DFT results

formula & case & functional & remark & stable charge with the Fermi level at the VBM of 4H-SiC [e] & stable charge with the Fermi level at the CBM of 4H-SiC [e] \\
\hline
a Si vacancy with added 3 H near the interface of SiO2 on the polar faces of 4H-SiC & 0.7 Å into the 4H-SiC from interface 1, the Si face, (0001), of 4H-SiC against SiO2 & r²SCAN & one site in one model; shallow levels aren't counted & 0.00 & -1 \\